Simulation summary

gaseous ZnEt2(PMe3)⁻, doublet, in loosely held pieces, anion of: diethyl(trimethylphosphine)zinc; ωB97X-D3(BJ) (remark: the ion is at best metastable); shortest Zn–C interatomic distance: 2.038 Å; r(Zn-P): 4.613 Å